First-principles data

crystal; system; method; remark; result
GaN(0001), with OH on three in four of the top Ga atoms and H2O on the rest, after adsorbing 3.8 HCl per nm²; 1.05 nm² cell; r2SCAN+rVV10; "a rebuilt layer, which a real surface needn't reach; the polar slab has an unscreened field; the starting surface has a lower form"; "mean Bader charge before the modification (surface O bonded to 1 H of the added atoms) -1.26 e; mean Bader charge after the modification (surface O bonded to 1 H of the added atoms) -1.27 e"
the gas-phase reaction MoOCl → MoO + Cl; -; PBE0-D3(BJ); -; "reaction enthalpy at 298 K 459.5 kJ/mol; reaction entropy at 298 K and 1 bar 106 J/(mol K)"